cubic strontium tungsten fluoride (SrWF₆) [Fm3̄m, #225], initialized in the I4/m phase
functional: DFT (r2SCAN)
total-energy difference E − E_P312: -14.35 meV/atom